cubic MoCr4Al in #216 by r2SCAN+rVV10 => density of states within about 0.2 eV of the Fermi level 0.543 states/eV per atom
La2BiScSe6 in Fm-3m, at 1 GPa by DFT (PBEsol) => volume 27.9 Å³/atom